Computed values

r2SCAN+U run on Cu3Mo4O12 in R-3 finished: 300 K effective density of valence-band states N_V = 9.7e+19 per cm³, splitting between the top valence band and the next same-spin band = 0.00 eV, ΔE to VB top of opposite spin = 0.51 eV